Relaxed structures from a DFT study of Ge on Si's site at the Si core of the basal 90° Shockley partial in SiC (P63mc)

They can include metastable forms and reference structures, such as a clean host or a free molecule. Learned potentials proposed many of the starting structures, and made any amorphous part.

The defect in the dipole's cell (C448GeSi447, charge -2), relaxed in r2SCAN:
896
Lattice="19.5527 -20.1928 -1.5565 17.7566 20.1928 1.5522 0 0 12.3107" pbc="T T T"
C 8.889 -5.503 -0.064
C 17.578 -17.967 -0.014
Si 19.37 -17.342 -0.007
C 19.457 -15.449 -0.01
Si 15.944 -14.798 -0.01
Si 21.245 -14.827 -0.012
C 15.976 -12.905 -0.011
C 21.291 -12.921 -0.012
Si 14.212 -12.276 -0.011
Si 19.519 -12.29 -0.011
Si 24.857 -12.311 -0.019
C 14.207 -10.401 -0.012
C 19.523 -10.395 -0.011
C 24.867 -10.397 -0.015
Si 12.432 -9.79 -0.014
Si 17.745 -9.767 -0.011
Si 23.085 -9.755 -0.013
Si 28.432 -9.762 -0.016
C 12.412 -7.916 -0.019
C 17.72 -7.873 -0.011
C 23.076 -7.844 -0.01
C 28.442 -7.833 -0.01
Si 8.883 -7.352 -0.036
Si 14.172 -7.283 -0.013
Si 19.49 -7.241 -0.009
Si 24.858 -7.198 -0.01
Si 30.234 -7.207 -0.017
C 14.131 -5.405 -0.009
C 19.437 -5.351 -0.008
C 24.831 -5.285 -0.004
C 30.262 -5.292 -0.021
Si 10.645 -4.886 -0.02
Si 5.408 -4.811 -0.022
Si 15.876 -4.747 -0.007
Si 21.202 -4.706 -0.01
Si 32.084 -4.696 -0.012
Si 26.621 -4.618 0.029
C 10.653 -3.055 -0.01
C 5.489 -2.926 -0.019
C 15.775 -2.857 0
C 21.088 -2.811 -0.012
C 32.17 -2.796 -0.015
Si 13.99 -2.252 0.002
Si 3.788 -2.235 0.01
Si 19.268 -2.197 -0.006
Si 24.644 -2.115 0.012
Si 30.383 -2.121 -0.018
C 13.783 -0.365 0.026
C 19.053 -0.312 -0.003
C 36.01 -0.308 -0.006
C 30.675 -0.246 -0.023
C 26.567 -2.685 0.088
C 4.051 -0.346 0.071
Si 5.928 0.248 0.124
Si 11.987 0.231 0.07
Si 27.166 0.539 0.366
Si 9.401 0.208 1.201
C 8.071 -3.027 1.362
Si 25.076 0.533 1.402
C 8.963 2.097 1.413
C 20.231 -17.981 1.533
Si 22.035 -17.364 1.535
C 22.121 -15.466 1.53
C 16.808 -15.433 1.528
Si 23.922 -14.85 1.523
Si 18.588 -14.813 1.527
C 13.329 -12.883 1.528
C 18.63 -12.913 1.528
C 23.96 -12.937 1.521
Si 16.863 -12.284 1.527
Si 22.184 -12.296 1.526
C 11.551 -10.409 1.526
C 16.862 -10.398 1.527
C 22.193 -10.393 1.527
C 27.54 -10.409 1.522
Si 9.775 -9.807 1.523
Si 15.087 -9.777 1.527
Si 20.411 -9.762 1.528
Si 25.76 -9.755 1.525
C 9.765 -7.942 1.511
C 15.063 -7.893 1.525
C 20.391 -7.861 1.529
C 25.761 -7.832 1.529
Si 11.53 -7.324 1.525
Si 16.825 -7.257 1.529
Si 22.167 -7.226 1.528
Si 27.548 -7.189 1.534
C 6.256 -5.456 1.515
C 11.509 -5.464 1.528
C 16.773 -5.371 1.531
C 22.12 -5.33 1.53
C 27.556 -5.27 1.545
Si 8.029 -4.875 1.456
Si 13.243 -4.786 1.529
Si 18.528 -4.726 1.531
Si 23.894 -4.675 1.533
Si 29.384 -4.661 1.533
C 2.888 -2.872 1.541
C 13.169 -2.896 1.541
C 18.415 -2.833 1.534
C 23.777 -2.781 1.535
C 29.453 -2.767 1.537
Si 6.371 -2.355 1.526
Si 11.397 -2.309 1.526
Si 16.612 -2.216 1.541
Si 21.94 -2.174 1.532
Si 33.121 -2.176 1.528
C 21.688 -0.292 1.53
C 33.369 -0.287 1.506
Si 19.89 0.328 1.54
Si 35.164 0.336 1.525
Si 29.929 0.394 1.539
C 14.377 2.178 1.549
C 19.719 2.222 1.541
C 24.906 2.386 1.549
Si 5.176 2.797 1.542
Si 10.746 2.758 1.516
Si 16.148 2.821 1.544
Si 21.463 2.865 1.539
Si 31.858 2.89 1.541
C 5.25 4.699 1.536
C 10.687 4.661 1.53
C 16.066 4.712 1.541
C 21.394 4.751 1.544
C 31.923 4.779 1.544
Si 7.055 5.308 1.51
Si 12.466 5.315 1.538
Si 17.836 5.354 1.542
Si 23.146 5.404 1.55
C 7.083 7.231 1.526
C 12.446 7.226 1.54
C 17.798 7.25 1.542
C 23.118 7.283 1.546
C 28.427 7.326 1.545
Si 10.655 7.853 1.537
Si 16.013 7.868 1.542
Si 21.342 7.887 1.544
Si 26.653 7.916 1.548
C 10.658 9.771 1.541
C 16.007 9.763 1.543
C 21.329 9.765 1.542
C 26.644 9.777 1.538
Si 14.228 10.4 1.543
Si 19.558 10.396 1.543
Si 24.868 10.383 1.539
C 14.252 12.305 1.546
C 19.572 12.286 1.544
C 24.866 12.251 1.534
Si 16.04 12.928 1.546
Si 21.347 12.899 1.541
C 16.096 14.82 1.549
C 21.389 14.78 1.542
Si 17.891 15.449 1.549
Si 27.662 -2.093 1.605
C 11.153 -0.421 1.591
C 1.342 -0.318 1.55
C 16.39 -0.331 1.558
Si 3.148 0.306 1.569
Si 14.568 0.285 1.583
C 3.352 2.194 1.551
C 30.08 2.289 1.557
Si 26.66 2.991 1.601
C 26.664 4.848 1.573
Si 28.426 5.461 1.55
C 18.004 17.343 1.555
Si 16.256 17.994 1.552
C 28.154 -0.24 1.732
C 6.743 -0.522 1.759
C 8.275 -0.526 2.472
Si 8.808 -2.354 2.905
Si 8.883 -7.339 3.045
C 8.879 -5.479 3.019
Si 10.618 -4.83 3.049
Si 24.684 -2.119 3.043
C 30.82 -0.252 3.023
C 24.406 -0.236 3
Si 22.551 0.36 3.049
Si 7.937 2.723 2.972
C 7.955 4.644 3.026
C 17.574 -17.967 3.066
Si 19.364 -17.343 3.067
C 19.455 -15.448 3.068
Si 15.953 -14.787 3.067
Si 21.244 -14.824 3.068
C 15.982 -12.899 3.068
C 21.29 -12.919 3.065
Si 14.214 -12.28 3.069
Si 19.518 -12.29 3.067
Si 24.859 -12.312 3.058
C 14.209 -10.405 3.067
C 19.522 -10.395 3.067
C 24.868 -10.398 3.064
Si 12.435 -9.795 3.064
Si 17.744 -9.768 3.067
Si 23.085 -9.757 3.066
Si 28.432 -9.761 3.063
C 12.418 -7.926 3.059
C 17.72 -7.874 3.067
C 23.076 -7.845 3.067
C 28.442 -7.833 3.072
Si 14.174 -7.283 3.063
Si 19.489 -7.242 3.067
Si 24.858 -7.199 3.068
Si 30.234 -7.209 3.074
C 14.134 -5.406 3.064
C 19.436 -5.352 3.07
C 24.832 -5.29 3.068
C 30.264 -5.294 3.083
Si 5.408 -4.817 3.064
Si 15.875 -4.746 3.07
Si 21.201 -4.707 3.069
Si 32.087 -4.7 3.074
Si 26.622 -4.622 3.074
C 5.495 -2.941 3.072
C 10.575 -2.936 3.055
C 15.773 -2.853 3.077
C 21.082 -2.815 3.07
C 32.183 -2.807 3.078
C 26.573 -2.69 3.077
Si 3.783 -2.246 3.08
Si 13.981 -2.247 3.085
Si 19.265 -2.198 3.074
Si 30.413 -2.114 3.072
C 3.971 -0.351 3.11
C 13.698 -0.366 3.139
C 19.043 -0.314 3.072
C 36.002 -0.305 3.076
Si 5.76 0.245 3.145
Si 0.503 0.324 3.095
Si 17.244 0.311 3.085
Si 32.565 0.36 3.052
C 6.064 2.133 3.067
C 11.657 2.12 3.085
C 17.064 2.205 3.081
C 22.348 2.248 3.079
C 32.709 2.253 3.076
C 27.522 2.376 3.146
Si 13.447 2.782 3.089
Si 18.82 2.843 3.078
Si 24.067 2.93 3.1
Si 34.487 2.87 3.078
Si 29.275 2.996 3.092
C 13.375 4.681 3.08
C 18.739 4.731 3.08
C 24.028 4.802 3.099
C 29.3 4.851 3.083
Si 9.756 5.278 3.064
Si 15.155 5.334 3.081
Si 20.499 5.373 3.081
Si 25.782 5.444 3.106
Si 31.074 5.434 3.082
C 9.762 7.208 3.075
C 15.123 7.238 3.081
C 20.463 7.263 3.082
C 25.77 7.311 3.091
Si 7.98 7.862 3.069
Si 13.333 7.859 3.081
Si 18.683 7.877 3.081
Si 23.995 7.903 3.085
Si 29.314 7.919 3.083
C 13.332 9.765 3.082
C 18.672 9.764 3.081
C 23.984 9.77 3.079
Si 11.552 10.418 3.081
Si 16.898 10.398 3.082
Si 22.211 10.39 3.08
C 11.569 12.34 3.084
C 16.919 12.295 3.084
C 22.217 12.27 3.079
Si 13.366 12.948 3.084
Si 18.699 12.918 3.084
Si 23.99 12.869 3.073
C 13.413 14.845 3.086
C 18.754 14.806 3.086
Si 20.538 15.428 3.084
Si 15.223 15.464 3.087
C 15.33 17.36 3.089
Si 18.91 17.982 3.094
Si 11.819 0.22 3.186
Si 27.875 0.563 3.44
Si 8.334 0.217 4.295
C 8.056 -3.006 4.495
Si 29.967 0.538 4.471
C 8.792 2.082 4.502
C 20.228 -17.978 4.607
Si 22.036 -17.357 4.612
C 22.121 -15.462 4.604
C 16.807 -15.436 4.607
Si 23.919 -14.852 4.596
Si 18.589 -14.811 4.608
C 13.326 -12.89 4.608
C 18.63 -12.913 4.606
C 23.96 -12.938 4.598
Si 16.863 -12.283 4.607
Si 22.184 -12.297 4.603
C 11.552 -10.41 4.603
C 16.862 -10.397 4.607
C 22.193 -10.394 4.604
C 27.539 -10.409 4.599
Si 9.775 -9.808 4.598
Si 15.087 -9.775 4.605
Si 20.411 -9.762 4.606
Si 25.761 -9.754 4.602
C 9.766 -7.945 4.583
C 15.062 -7.891 4.604
C 20.393 -7.86 4.606
C 25.761 -7.83 4.607
Si 11.529 -7.322 4.589
Si 16.825 -7.257 4.606
Si 22.17 -7.222 4.607
Si 27.544 -7.181 4.611
C 6.257 -5.462 4.597
C 11.508 -5.458 4.582
C 16.773 -5.371 4.608
C 22.125 -5.325 4.608
C 27.535 -5.247 4.623
Si 8.021 -4.866 4.555
Si 13.249 -4.797 4.603
Si 18.528 -4.726 4.609
Si 23.904 -4.669 4.606
Si 29.34 -4.609 4.608
C 2.89 -2.868 4.621
C 13.183 -2.918 4.612
C 18.413 -2.833 4.612
C 23.811 -2.766 4.598
C 29.339 -2.637 4.605
Si 11.416 -2.363 4.625
Si 6.374 -2.295 4.608
Si 16.613 -2.216 4.616
Si 21.951 -2.172 4.602
Si 33.128 -2.175 4.609
C 1.36 -0.319 4.641
C 16.403 -0.331 4.623
C 21.689 -0.293 4.579
C 33.361 -0.285 4.607
Si 14.593 0.287 4.639
Si 19.889 0.327 4.601
Si 35.16 0.338 4.619
Si 25.113 0.388 4.598
C 3.365 2.189 4.635
C 14.392 2.181 4.622
C 19.714 2.221 4.615
C 24.952 2.287 4.631
C 30.138 2.389 4.62
Si 10.676 2.685 4.597
Si 5.197 2.784 4.631
Si 16.156 2.824 4.62
Si 21.457 2.865 4.616
Si 31.893 2.934 4.619
C 10.654 4.62 4.61
C 5.257 4.689 4.615
C 16.07 4.714 4.619
C 21.391 4.751 4.62
C 26.662 4.835 4.648
C 31.941 4.808 4.619
Si 7.062 5.294 4.587
Si 12.449 5.295 4.616
Si 17.838 5.356 4.619
Si 23.139 5.416 4.626
Si 28.428 5.447 4.631
C 7.085 7.223 4.605
C 12.438 7.215 4.617
C 17.8 7.251 4.62
C 23.114 7.291 4.624
C 28.428 7.316 4.623
Si 10.653 7.853 4.614
Si 16.013 7.869 4.619
Si 21.339 7.89 4.621
Si 26.654 7.914 4.626
C 10.658 9.771 4.618
C 16.007 9.764 4.62
C 21.327 9.767 4.619
C 26.644 9.775 4.616
Si 14.229 10.403 4.62
Si 19.557 10.396 4.621
Si 24.869 10.385 4.617
C 14.252 12.308 4.622
C 19.571 12.285 4.622
C 24.867 12.255 4.611
Si 16.04 12.929 4.623
Si 21.346 12.898 4.619
C 16.096 14.821 4.625
C 21.388 14.777 4.621
Si 17.891 15.451 4.626
C 18.004 17.347 4.633
Si 16.253 17.995 4.63
Si 27.382 -2.066 4.671
C 6.589 -0.402 4.688
Si 3.175 0.301 4.665
Si 26.665 2.973 4.672
C 11.023 -0.534 4.835
C 26.888 -0.233 4.794
C 9.481 -0.553 5.512
Si 8.974 -2.384 5.97
C 17.578 -17.967 6.141
Si 19.37 -17.342 6.149
C 19.457 -15.449 6.145
Si 15.944 -14.798 6.146
Si 21.245 -14.827 6.143
C 15.976 -12.905 6.145
C 21.291 -12.921 6.143
Si 14.211 -12.277 6.144
Si 19.519 -12.29 6.144
Si 24.857 -12.311 6.136
C 14.207 -10.401 6.143
C 19.523 -10.395 6.144
C 24.867 -10.397 6.141
Si 12.432 -9.791 6.141
Si 17.745 -9.767 6.144
Si 23.085 -9.756 6.143
Si 28.432 -9.762 6.139
C 12.412 -7.916 6.136
C 17.72 -7.873 6.145
C 23.076 -7.844 6.145
C 28.441 -7.833 6.145
Si 8.883 -7.352 6.12
Si 14.172 -7.283 6.143
Si 19.49 -7.241 6.146
Si 24.857 -7.198 6.145
Si 30.234 -7.208 6.138
C 8.889 -5.503 6.092
C 14.131 -5.405 6.146
C 19.437 -5.351 6.147
C 30.261 -5.293 6.133
Si 10.645 -4.886 6.136
Si 5.408 -4.811 6.134
Si 15.876 -4.747 6.148
Si 21.202 -4.706 6.146
Si 32.081 -4.692 6.143
C 10.653 -3.055 6.146
C 5.489 -2.926 6.136
C 21.088 -2.811 6.144
C 32.163 -2.787 6.139
Si 19.268 -2.197 6.149
Si 30.375 -2.11 6.125
C 24.229 -0.261 6.101
C 36.013 -0.307 6.149
C 30.638 -0.219 6.072
Si 22.485 0.351 6.128
Si 32.499 0.371 6.126
C 11.683 2.123 6.141
Si 7.945 2.722 6.09
C 7.957 4.646 6.126
Si 9.757 5.283 6.144
Si 7.98 7.862 6.146
C 24.83 -5.286 6.151
Si 26.62 -4.62 6.184
C 15.775 -2.857 6.155
C 26.566 -2.687 6.243
Si 13.99 -2.252 6.158
Si 3.788 -2.235 6.166
Si 24.644 -2.115 6.166
C 13.783 -0.365 6.182
C 4.051 -0.346 6.226
C 19.053 -0.312 6.152
Si 11.987 0.231 6.226
Si 0.497 0.325 6.166
Si 17.239 0.31 6.165
C 6.097 2.141 6.183
C 17.062 2.204 6.161
C 22.339 2.247 6.15
C 32.696 2.254 6.155
C 27.511 2.355 6.224
Si 13.459 2.795 6.152
Si 18.82 2.84 6.158
Si 24.06 2.934 6.152
Si 29.269 2.947 6.176
Si 34.48 2.863 6.157
C 13.381 4.689 6.155
C 18.738 4.729 6.158
C 24.026 4.804 6.157
C 29.293 4.821 6.168
Si 15.157 5.337 6.156
Si 20.499 5.372 6.159
Si 25.782 5.443 6.179
Si 31.066 5.421 6.16
C 9.762 7.211 6.152
C 15.125 7.239 6.158
C 20.463 7.262 6.16
C 25.769 7.311 6.167
Si 13.334 7.858 6.155
Si 18.683 7.877 6.159
Si 23.994 7.903 6.162
Si 29.315 7.919 6.159
C 13.334 9.763 6.157
C 18.672 9.764 6.16
C 23.984 9.77 6.156
Si 11.554 10.412 6.158
Si 16.898 10.398 6.16
Si 22.211 10.39 6.158
C 11.574 12.329 6.162
C 16.919 12.295 6.161
C 22.217 12.269 6.157
Si 13.369 12.947 6.163
Si 18.699 12.918 6.161
Si 23.991 12.866 6.152
C 13.418 14.844 6.167
C 18.754 14.806 6.163
Si 20.539 15.43 6.163
Si 15.225 15.465 6.166
C 15.335 17.361 6.169
Si 18.913 17.981 6.175
Si 5.928 0.248 6.279
Si 27.163 0.537 6.518
Si 9.401 0.208 7.356
C 8.071 -3.027 7.517
Si 8.029 -4.875 7.612
Si 25.074 0.534 7.556
C 8.963 2.097 7.568
C 20.23 -17.981 7.688
Si 22.035 -17.365 7.69
C 22.121 -15.466 7.685
C 16.808 -15.433 7.683
Si 23.922 -14.85 7.678
Si 18.587 -14.814 7.682
C 13.329 -12.881 7.684
C 18.63 -12.913 7.683
C 23.96 -12.938 7.677
Si 16.863 -12.283 7.682
Si 22.184 -12.296 7.681
C 11.55 -10.409 7.681
C 16.862 -10.398 7.682
C 22.193 -10.393 7.682
C 27.54 -10.409 7.677
Si 9.774 -9.807 7.678
Si 15.087 -9.777 7.682
Si 20.411 -9.762 7.683
Si 25.76 -9.755 7.68
C 9.765 -7.942 7.666
C 15.063 -7.893 7.681
C 20.391 -7.861 7.684
C 25.761 -7.832 7.684
Si 11.53 -7.324 7.68
Si 16.825 -7.257 7.684
Si 22.167 -7.226 7.684
Si 27.548 -7.189 7.689
C 6.256 -5.456 7.67
C 11.509 -5.464 7.684
C 16.773 -5.371 7.686
C 22.12 -5.33 7.686
C 27.556 -5.271 7.7
Si 13.243 -4.786 7.684
Si 18.528 -4.726 7.686
Si 23.894 -4.675 7.688
Si 29.384 -4.661 7.685
C 2.887 -2.872 7.696
C 13.169 -2.896 7.696
C 18.415 -2.833 7.689
C 23.778 -2.781 7.69
C 29.452 -2.767 7.684
Si 6.371 -2.355 7.681
Si 11.397 -2.309 7.681
Si 16.612 -2.216 7.696
Si 21.94 -2.174 7.687
Si 33.12 -2.175 7.682
C 11.153 -0.421 7.747
C 1.342 -0.318 7.706
C 16.39 -0.331 7.713
C 21.689 -0.291 7.684
C 33.368 -0.286 7.653
Si 3.149 0.306 7.725
Si 14.568 0.285 7.738
Si 19.89 0.328 7.694
Si 35.163 0.336 7.677
Si 29.929 0.394 7.669
C 3.352 2.194 7.706
C 14.377 2.178 7.704
C 19.719 2.222 7.696
C 30.08 2.288 7.714
C 24.905 2.387 7.704
Si 5.176 2.797 7.697
Si 10.746 2.758 7.671
Si 16.148 2.821 7.7
Si 21.463 2.865 7.694
Si 31.857 2.89 7.698
C 5.25 4.699 7.692
C 10.687 4.661 7.685
C 16.066 4.712 7.697
C 21.394 4.751 7.699
C 26.663 4.849 7.726
C 31.923 4.779 7.699
Si 7.055 5.308 7.665
Si 12.467 5.315 7.693
Si 17.836 5.354 7.697
Si 23.146 5.404 7.705
Si 28.426 5.46 7.7
C 7.083 7.23 7.682
C 12.446 7.226 7.695
C 17.798 7.25 7.698
C 23.118 7.283 7.702
C 28.427 7.325 7.697
Si 10.655 7.853 7.692
Si 16.012 7.868 7.698
Si 21.342 7.887 7.699
Si 26.653 7.916 7.703
C 10.658 9.771 7.696
C 16.007 9.763 7.699
C 21.329 9.765 7.697
C 26.644 9.777 7.693
Si 14.228 10.4 7.698
Si 19.558 10.396 7.698
Si 24.868 10.383 7.695
C 14.252 12.305 7.701
C 19.572 12.286 7.699
C 24.866 12.251 7.69
Si 16.04 12.928 7.701
Si 21.347 12.899 7.697
C 16.096 14.82 7.704
C 21.389 14.78 7.698
Si 17.891 15.449 7.704
C 18.005 17.343 7.71
Si 16.257 17.994 7.707
Si 27.66 -2.098 7.758
Si 26.658 2.994 7.752
C 6.743 -0.522 7.915
C 28.151 -0.241 7.884
C 8.275 -0.526 8.628
Si 8.808 -2.354 9.06
C 30.837 -0.279 9.122
Si 7.937 2.723 9.127
C 17.573 -17.967 9.221
Si 19.364 -17.344 9.222
C 19.455 -15.448 9.223
Si 15.955 -14.784 9.222
Si 21.244 -14.824 9.223
C 15.983 -12.896 9.223
C 21.29 -12.919 9.22
Si 14.214 -12.279 9.224
Si 19.518 -12.29 9.222
Si 24.859 -12.312 9.213
C 14.209 -10.404 9.222
C 19.522 -10.395 9.222
C 24.868 -10.398 9.219
Si 12.435 -9.795 9.22
Si 17.744 -9.767 9.222
Si 23.085 -9.757 9.221
Si 28.432 -9.761 9.219
C 12.418 -7.926 9.214
C 17.72 -7.874 9.223
C 23.076 -7.845 9.223
C 28.442 -7.833 9.228
Si 8.883 -7.339 9.2
Si 14.174 -7.284 9.218
Si 19.489 -7.242 9.223
Si 24.858 -7.199 9.223
Si 30.234 -7.208 9.229
C 8.879 -5.479 9.175
C 14.133 -5.406 9.219
C 19.436 -5.352 9.225
C 24.832 -5.289 9.224
C 30.264 -5.293 9.238
Si 5.408 -4.817 9.22
Si 10.618 -4.83 9.204
Si 15.875 -4.746 9.225
Si 21.201 -4.707 9.225
Si 32.09 -4.704 9.229
Si 26.622 -4.622 9.229
C 5.495 -2.941 9.228
C 10.575 -2.936 9.211
C 15.773 -2.853 9.233
C 21.082 -2.815 9.225
C 32.188 -2.815 9.232
C 26.574 -2.69 9.232
Si 3.783 -2.246 9.236
Si 13.981 -2.247 9.24
Si 19.265 -2.198 9.229
Si 24.684 -2.119 9.198
Si 30.42 -2.124 9.215
C 19.043 -0.314 9.227
C 35.999 -0.305 9.23
C 24.404 -0.236 9.155
Si 0.502 0.324 9.25
Si 17.244 0.311 9.24
Si 22.549 0.36 9.203
Si 32.563 0.357 9.201
C 6.064 2.133 9.223
C 11.657 2.12 9.241
C 17.065 2.205 9.236
C 22.348 2.248 9.235
C 32.707 2.252 9.231
Si 13.447 2.782 9.244
Si 18.82 2.843 9.233
Si 34.486 2.869 9.233
Si 29.274 3.009 9.243
C 7.955 4.644 9.181
C 13.375 4.681 9.235
C 18.739 4.731 9.235
C 29.297 4.86 9.234
Si 9.756 5.277 9.22
Si 15.155 5.334 9.237
Si 20.499 5.373 9.237
Si 31.074 5.436 9.238
C 9.762 7.208 9.23
C 15.123 7.238 9.237
C 20.463 7.262 9.237
C 25.771 7.312 9.246
Si 7.98 7.862 9.225
Si 13.333 7.859 9.236
Si 18.683 7.877 9.236
Si 23.995 7.903 9.24
Si 29.314 7.919 9.237
C 13.332 9.765 9.238
C 18.672 9.764 9.237
C 23.984 9.77 9.235
Si 11.552 10.418 9.236
Si 16.898 10.398 9.237
Si 22.211 10.39 9.236
C 11.569 12.34 9.239
C 16.919 12.295 9.239
C 22.217 12.27 9.235
Si 13.366 12.948 9.238
Si 18.699 12.918 9.239
Si 23.99 12.869 9.228
C 13.413 14.846 9.239
C 18.754 14.806 9.242
Si 20.538 15.428 9.239
Si 15.222 15.464 9.242
C 15.33 17.36 9.243
Si 18.91 17.982 9.249
C 3.97 -0.351 9.266
C 13.698 -0.366 9.294
Si 5.76 0.245 9.3
Si 11.819 0.22 9.341
C 27.52 2.379 9.299
Si 24.066 2.93 9.255
C 24.029 4.802 9.254
Si 25.782 5.444 9.261
Si 27.827 0.564 9.568
Si 8.334 0.217 10.451
Ge 29.916 0.519 10.64
C 9.766 -7.945 10.739
Si 11.529 -7.322 10.744
C 11.508 -5.458 10.737
Si 8.02 -4.866 10.711
C 8.056 -3.006 10.651
C 21.689 -0.292 10.734
C 8.792 2.082 10.658
Si 7.062 5.294 10.742
C 20.228 -17.978 10.762
Si 22.036 -17.357 10.767
C 22.121 -15.462 10.759
C 16.807 -15.436 10.762
Si 23.919 -14.852 10.752
Si 18.589 -14.811 10.764
C 13.327 -12.888 10.763
C 18.63 -12.913 10.762
C 23.96 -12.938 10.753
Si 16.864 -12.282 10.763
Si 22.184 -12.297 10.758
C 11.551 -10.41 10.759
C 16.862 -10.397 10.762
C 22.193 -10.394 10.76
C 27.539 -10.409 10.754
Si 9.775 -9.808 10.754
Si 15.087 -9.775 10.76
Si 20.411 -9.762 10.761
Si 25.761 -9.753 10.758
C 15.062 -7.891 10.759
C 20.393 -7.859 10.762
C 25.761 -7.83 10.762
Si 16.825 -7.257 10.761
Si 22.17 -7.222 10.762
Si 27.545 -7.18 10.766
C 6.257 -5.462 10.752
C 16.773 -5.371 10.764
C 22.126 -5.324 10.763
C 27.537 -5.245 10.779
Si 13.249 -4.798 10.758
Si 18.528 -4.725 10.765
Si 23.905 -4.669 10.761
Si 29.343 -4.607 10.764
C 2.89 -2.868 10.776
C 13.183 -2.918 10.768
C 18.413 -2.833 10.768
C 23.812 -2.766 10.753
C 29.345 -2.633 10.761
Si 11.416 -2.363 10.781
Si 6.374 -2.295 10.763
Si 16.613 -2.216 10.772
Si 21.952 -2.172 10.757
Si 33.128 -2.178 10.764
Si 27.383 -2.065 10.826
C 6.589 -0.402 10.843
C 1.358 -0.319 10.797
C 16.403 -0.33 10.778
C 33.356 -0.287 10.761
Si 3.175 0.301 10.821
Si 14.593 0.287 10.795
Si 19.889 0.327 10.756
Si 35.157 0.337 10.773
Si 25.106 0.388 10.756
C 3.364 2.189 10.79
C 14.392 2.181 10.778
C 19.714 2.221 10.771
C 24.951 2.287 10.786
C 30.135 2.447 10.778
Si 10.676 2.685 10.752
Si 5.197 2.784 10.786
Si 16.156 2.824 10.775
Si 21.457 2.865 10.771
Si 31.894 2.94 10.773
Si 26.665 2.974 10.83
C 10.654 4.62 10.765
C 5.256 4.689 10.771
C 16.07 4.714 10.774
C 21.391 4.752 10.775
C 26.662 4.835 10.803
C 31.945 4.814 10.775
Si 12.449 5.295 10.772
Si 17.838 5.356 10.774
Si 23.139 5.415 10.781
Si 28.428 5.45 10.787
C 7.085 7.223 10.76
C 12.438 7.215 10.772
C 17.8 7.251 10.775
C 23.115 7.291 10.779
C 28.427 7.319 10.779
Si 10.653 7.853 10.77
Si 16.014 7.869 10.775
Si 21.339 7.89 10.776
Si 26.653 7.915 10.782
C 10.658 9.771 10.773
C 16.007 9.764 10.776
C 21.327 9.767 10.775
C 26.644 9.775 10.771
Si 14.229 10.403 10.775
Si 19.557 10.396 10.776
Si 24.869 10.385 10.772
C 14.252 12.308 10.777
C 19.571 12.285 10.777
C 24.867 12.255 10.767
Si 16.04 12.929 10.778
Si 21.346 12.898 10.775
C 16.096 14.821 10.78
C 21.388 14.777 10.776
Si 17.891 15.451 10.781
C 18.003 17.347 10.787
Si 16.252 17.995 10.784
C 26.879 -0.233 10.947
C 11.023 -0.534 10.99
C 9.481 -0.553 11.667
Si 8.974 -2.384 12.125
Si 7.945 2.722 12.246
C 24.226 -0.261 12.26
Si 0.495 0.325 12.321
Si 17.239 0.31 12.321
Si 22.484 0.351 12.285
Si 32.505 0.366 12.288
C 6.097 2.141 12.339
C 11.683 2.123 12.297
C 17.062 2.204 12.317
C 22.339 2.247 12.306
C 32.696 2.252 12.31
Si 13.459 2.795 12.308
Si 18.82 2.84 12.313
Si 24.061 2.934 12.309
Si 34.479 2.863 12.312
Si 29.267 2.962 12.336
C 7.957 4.646 12.281
C 13.381 4.689 12.31
C 18.739 4.729 12.314
C 24.027 4.804 12.313
C 29.291 4.832 12.329
Si 9.757 5.283 12.3
Si 15.157 5.337 12.311
Si 20.499 5.372 12.315
Si 25.783 5.443 12.336
Si 31.067 5.424 12.316
C 9.762 7.211 12.307
C 15.125 7.239 12.313
C 20.463 7.262 12.315
C 25.77 7.311 12.322
Si 7.98 7.862 12.302
Si 13.334 7.858 12.31
Si 18.683 7.877 12.315
Si 23.995 7.903 12.318
Si 29.314 7.919 12.316
C 13.334 9.763 12.313
C 18.672 9.764 12.315
C 23.984 9.77 12.312
Si 11.554 10.412 12.313
Si 16.898 10.398 12.315
Si 22.211 10.39 12.313
C 11.574 12.329 12.317
C 16.919 12.295 12.317
C 22.217 12.269 12.312
Si 13.369 12.945 12.319
Si 18.699 12.918 12.316
Si 23.991 12.866 12.307
C 13.419 14.84 12.322
C 18.753 14.807 12.319
Si 20.538 15.43 12.318
Si 15.225 15.463 12.321
C 15.335 17.36 12.324
Si 18.912 17.981 12.33
C 27.513 2.357 12.38
